Calculated properties

compound & system & theory & remark & result \\
\hline
the reaction Rh(C2H4)2(acac)* → Rh(C2H4)2* + acac* on Rh(111) precovered with 6.4 CH3 per nm² & 1.57 nm² cell, acac: acetylacetonate & r²SCAN+rVV10//rev-vdW-DF2 & the same calculation in rev-vdW-DF2 missed its lab check on clean surfaces' barriers; the barrier may be too high, as the path starts above the reactants' lowest state; the saddle is mainly another motion than the bond's breaking; the slab's lower magnetic state isn't used & E$_{a}$ from the adsorbed reactant 1.41 eV; apparent activation barrier, referenced to the gas-phase reactant 0.37 eV \\
the reaction CH2NH2* → CH2NH* + H* on Si-terminated Mo5Si3(110) & - & RPBE//rev-vdW-DF2 & - & E$_{a}$ from the adsorbed reactant 1.17 eV \\
the reaction AlH2(Me-amd)* → AlH2* + Me-amd* on Al/Cu-terminated θ-CuAl2(101) & Me-amd: N,N'-dimethylacetamidinate & rev-vdW-DF2 & this method missed its lab check & E$_{a}$ from the adsorbed reactant 0.37 eV; apparent activation barrier, referenced to the gas-phase reactant -1.23 eV \\
elementary step N$_{2}$H$_{4}$* → NH$_{2}$NH* + H* on N(CH$_{3}$)$_{2}$-covered Mo(110) with 2.7 preadsorbed N(CH$_{3}$)$_{2}$ per nm² & 1.12 nm² cell & RPBE//rev-vdW-DF2 & - & E$_{a}$ from the adsorbed reactant 0.55 eV; reverse reaction barrier with respect to separately adsorbed products 1.88 eV; transition-state energy relative to that on the clean surface, both referenced to the gas phase 0.31 eV \\
(CH₃)₂NNH₂* dissociation to CH₃N(CH₂)NH₂* + H* on F/Ru(0001) with 11.8 F atoms/nm² & A = 1.02 nm² & r²SCAN+rVV10//rev-vdW-DF2 & the same calculation in rev-vdW-DF2 missed its lab check on clean surfaces' barriers; the barrier may be too high, as the path starts above the reactants' lowest state & E$_{a}$ from the adsorbed reactant 0.68 eV; transition-state energy relative to that on the clean surface, both referenced to the gas phase -0.09 eV \\
reaction Hf(N(CH3)2)4(NH2)* → Hf(HN(CH3)2)(N(CH3)2)3(NH)* on Hf/N-terminated HfN(100) & - & rev-vdW-DF2 & this method missed its lab check & E$_{a}$ from the adsorbed reactant 1.13 eV \\
CH$_{3}$CHCH$_{2}$* → CH$_{2}$CHCH$_{2}$* + H* on the Al-terminated NiAl(100) surface & - & rev-vdW-DF2 & this method missed its lab check & E$_{a}$ from the adsorbed reactant 0.93 eV; apparent activation barrier, referenced to the gas-phase reactant -0.77 eV \\
the reaction SiF2CH3* → CH3* + SiF2* on Mo/Si-terminated tetragonal MoSi2(110) & - & r²SCAN+rVV10//rev-vdW-DF2 & the same calculation in rev-vdW-DF2 missed its lab check & E$_{a}$ from the adsorbed reactant 0.97 eV \\
SiH$_{3}$CH$_{2}$CHCH$_{2}$* fragmentation step giving CH$_{2}$CHCH$_{2}$* + SiH$_{3}$* on a CoSi$_{2}$(110) slab with an Co/Si mixed termination & - & optB88-vdW//rev-vdW-DF2 & the same calculation in rev-vdW-DF2 missed its lab check; the path may rise further; it probably has a faster way to split; only an estimate, as no saddle converged & E$_{a}$ from the adsorbed reactant 1.23 eV; apparent activation barrier, referenced to the gas-phase reactant -0.25 eV \\
the reaction SiCl4* → SiCl3* + Cl* on Si-terminated IrSi(011) (axes b < a < c) precovered with 3.8 PF3 per nm² & 1.57 nm² cell & RPBE//rev-vdW-DF2 & the reactant is unbound in this method, so this means little & E$_{a}$ from the adsorbed reactant 2.39 eV \\
elementary step SiH(CH$_{3}$)$_{3}$* → Si(CH$_{3}$)$_{3}$* + H* on CH$_{3}$-covered Ir(111) with 7.8 preadsorbed CH$_{3}$ per nm² & 1.03 nm² cell & rev-vdW-DF2 & this method missed its lab check on clean surfaces' barriers; the barrier may be too high, as the path starts above the reactants' lowest state; the layer rearranges into a higher form than its reference, and a lower one may exist & E$_{a}$ from the adsorbed reactant 1.48 eV; apparent activation barrier, referenced to the gas-phase reactant 1.18 eV \\
dissociation of adsorbed MoCl$_{4}$ into adsorbed MoCl$_{3}$ and Cl on the H-covered, Si-terminated Mo$_{3}$Si(110) surface (14.8 H nm⁻²) & 1.35 nm² cell & RPBE//rev-vdW-DF2 & an adsorbed state may be short-lived; the saddle has no imaginary mode on a rigid slab; the layer rearranges into a higher form than its reference, and a lower one may exist & E$_{a}$ from the adsorbed reactant 0.46 eV \\
reaction Pt(CH3)3(Cp)* → Pt(CH3)2(Cp)* + CH3* on Si-terminated PtSi(011) (axes b < a < c) precovered with 15.8 Si per nm² & 1.58 nm² cell & r²SCAN+rVV10//rev-vdW-DF2 & the same calculation in rev-vdW-DF2 missed its lab check on clean surfaces' barriers; the surface itself rearranges; the search may have missed a lower arrangement of the layer & E$_{a}$ from the adsorbed reactant 0.87 eV; apparent activation barrier, referenced to the gas-phase reactant 0.20 eV \\
CH$_{3}$CH(CH$_{2}$)CH$_{3}$ ligand loss, Al(CH$_{3}$CH(CH$_{2}$)CH$_{3}$)2(C5H4Et)(ads) → Al(CH$_{3}$CH(CH$_{2}$)CH$_{3}$)(C5H4Et)(ads) + CH$_{3}$CH(CH$_{2}$)CH$_{3}$(ads), on the Al-terminated Ni$_{2}$Al$_{3}$(10$\bar{1}$1) surface & - & RPBE//rev-vdW-DF2 & an adsorbate's ring lies on the surface, and has nearly left its metal; the barrier may be too low, as DFT didn't follow the whole path & E$_{a}$ from the adsorbed reactant 0.62 eV \\
the reaction SiH2Cl2* → SiHCl2* + H* on Si-terminated MnP-type RhSi(011) (axes b < a < c) precovered with 12.6 Si per nm² & 1.58 nm² cell & optB88-vdW//rev-vdW-DF2 & the same calculation in rev-vdW-DF2 missed its lab check on clean surfaces' barriers; the search may have missed a lower arrangement of the layer & E$_{a}$ from the adsorbed reactant 0.51 eV; reverse reaction barrier with respect to separately adsorbed products 1.25 eV; apparent activation barrier, referenced to the gas-phase reactant 0.00 eV \\
reaction Al(N(CH3)2)I2* → Al(N(CH3)2)I* + I* on Al/Cu-terminated η2-CuAl(001) (axes b < c < a) & - & optB88-vdW//rev-vdW-DF2 & the same calculation in rev-vdW-DF2 missed its lab check & E$_{a}$ from the adsorbed reactant 0.29 eV; apparent activation barrier, referenced to the gas-phase reactant -2.62 eV \\
the reaction Ni(PF3)4* → Ni(PF3)3* + PF3* on Ni/Si-terminated NiSi(010) (axes b < a < c) & - & optB88-vdW//rev-vdW-DF2 & the same calculation in rev-vdW-DF2 missed its lab check; the surface itself rearranges; only an estimate, as no saddle converged & E$_{a}$ from the adsorbed reactant 1.42 eV; apparent activation barrier, referenced to the gas-phase reactant 0.85 eV \\
reaction SiH$_{3}$N(CH$_{3}$)$_{2}$* → SiH$_{2}$N(CH$_{3}$)$_{2}$* + H* on Ru/Si-terminated CsCl-type RuSi(110) with 6.2 CO per nm² preadsorbed & 0.97 nm² cell & rev-vdW-DF2 & this method missed its lab check on clean surfaces' barriers; the surface itself rearranges; an adsorbed state may be short-lived & E$_{a}$ from the adsorbed reactant 0.60 eV \\
the reaction SiH2I2* → SiHI2* + H* on Si-terminated C54-TiSi2(111) precovered with 4.4 CH3CH(CH3)O per nm² & 1.36 nm² cell & rev-vdW-DF2 & this method missed its lab check on clean surfaces' barriers; the surface itself rearranges; the layer rearranges into a lower form than its reference; an adsorbed state may be short-lived; the layer has a lower arrangement that the search missed; counts from the reactant's rearranged layer; the top may be too high, as its layer is in a higher form than the reactant's; the search may have missed a lower arrangement of the layer & E$_{a}$ from the adsorbed reactant 2.17 eV \\
reaction cyclo[C(CH$_{3}$)(SiH)CHCHCHCH]* → cyclo[C(CH$_{3}$)(Si)CHCHCHCH]* + H* on Si-terminated ZrSi$_{2}$(021) (axes c < a < b) & - & r²SCAN+rVV10//rev-vdW-DF2 & the same calculation in rev-vdW-DF2 missed its lab check & E$_{a}$ from the adsorbed reactant 0.42 eV \\
reaction Co(iPr-amd)2* → Co(CH3CH(CH2)NC(CH3)NCH(CH3)CH3)(iPr-amd)* + H* on Co/Si-terminated CoSi(100) precovered with 3.8 I per nm² & 1.56 nm² cell, iPr-amd: N,N'-diisopropylacetamidinate & optB88-vdW//rev-vdW-DF2 & the same calculation in rev-vdW-DF2 missed its lab check on clean surfaces' barriers; the barrier may be too high, as the path starts above the reactants' lowest state; the search may have missed a lower arrangement of the layer & E$_{a}$ from the adsorbed reactant 1.04 eV \\
the reaction Ru(dmbd)(CO)3* → Ru(dmbd)(CO)2* + CO* on Al-terminated RuAl(100) precovered with 1.2 dmbd per nm² & 1.61 nm² cell, dmbd: 2,3-dimethylbutadiene & rev-vdW-DF2 & this method missed its lab check on clean surfaces' barriers; the barrier may be far too high, as the path may not begin at the reactant's lowest pose; the saddle has no imaginary mode on a rigid slab & E$_{a}$ from the adsorbed reactant 0.91 eV \\
surface reaction AlCl₃(ads) → AlCl₂(ads) + Cl(ads) on Al₃Sc(111) (Al/Sc termination, Al precoverage 16.4 nm⁻²) & A = 1.16 nm² & optB88-vdW//rev-vdW-DF2 & the same calculation in rev-vdW-DF2 missed its lab check on clean surfaces' barriers; the surface itself rearranges; an adsorbed state may be short-lived; further bonds break past the saddle & E$_{a}$ from the adsorbed reactant 0.47 eV \\
the reaction N(CH3)2* → CH3NCH2* + H* on Al-terminated Al3Ti(110) precovered with 11.4 C per nm² & 1.4 nm² cell & optB88-vdW//rev-vdW-DF2 & the same calculation in rev-vdW-DF2 missed its lab check on clean surfaces' barriers; the surface itself rearranges; an adsorbed state may be short-lived; the barrier may be too high, as the path starts above the reactants' lowest state; may include a further rebuilding of the surface & E$_{a}$ from the adsorbed reactant 1.22 eV \\